Calculated properties

With optB88-vdW//rev-vdW-DF2, we obtain for SiFCH3 dissociation into CH3 and SiF on the Ni-terminated (100) surface of δ-Ni2Si (lattice axes b < a < c) (remark: not checked against measurements) a reaction energy with each species adsorbed separately of 0.22 eV.
With r2SCAN-D4//PBE0-D3(BJ), we obtain for the gas-phase reaction GeCl3(NEt2) → GeCl3(NHEt) + C2H4 (remark: not checked against measurements) a reaction enthalpy at 298 K of 78.8 kJ mol⁻¹.
With r2SCAN+rVV10//rev-vdW-DF2, we obtain for the reaction Mo(N(CH3)2)4(NH2)* → Mo(N(CH3)2)3(NH2)* + N(CH3)2* on Mo/N-terminated β-Mo2N(001) (remark: the same calculation in rev-vdW-DF2 missed its lab check; may include the slab's own magnetism) an activation energy from the adsorbed reactant of 0.24 eV.
With r2SCAN+rVV10, we obtain for the band of the bend of SiH bonded to three Si (4 modes per cell) at the reacting site before the step H* + H* → H2(g) (at two bonded surface atoms (Si-H and Si-H)) on hydrogen-terminated Si(110) surface (1.3 nm² supercell) (remark: not checked against measurements; this method's intensities are noisy on Si and Ge, and weak ones by twofold or more) an absolute IR intensity A per cell (E-field perpendicular to the surface) of 2.4 km/mol.
Calculations on the reaction Ga* + SiBr4(g) → [1 Si in Ga's place, with 1 Br adsorbed]* + GaBr3(g) at a top Ga atom (originally bonded to 3 O) on bare (010) face of beta-phase Ga2O3 (surface unit cell of 1.37 nm²) with ωB97M-V//r2SCAN+rVV10 (remark: not checked against measurements; the surface is metastable, as it has a lower form) yield a conversion reaction energy of -4.00 eV.
Calculations on cadmium-doped wurtzite ZnO (25% of cation sites) ((0001) film, in-plane biaxial strain +2%, a single quasi-random Zn36Cd12O48 configuration) with HSE06 on r2SCAN+rVV10 geometries (remark: this method missed its lab check) yield a calculated energy gap (counting any defect levels) of 2.03 eV.
Calculations on the aqueous conversion of [Sn(NH2OH)(OH)4(H2O)] (distorted octahedral, singlet, ligand bound by 1 amine N, protonated at O on N) to [Sn(NH2OH)(OH)4] (trigonal bipyramidal, singlet, ligand bound by 1 amine N, protonated at O on N) (balanced by liquid water; ligand, in any protonation state: hydroxylamine) with PBE0-D3(BJ)/SMD//B3LYP-D4 with no outer waters (remark: not checked against measurements) yield a standard free energy change ΔG° at 25 °C of 4.2 kJ mol⁻¹.
With rev-vdW-DF2, we obtain for SiH2Br2 on Mo(111) (remark: some starts fell apart, so it may be short-lived) a d_min(Br–Mo), adsorbate Br to surface Mo of 2.83 Å, a Br–Si bond length in the adsorbate of 2.27 Å and a longest intra-adsorbate Si-H bond length of 1.51 Å.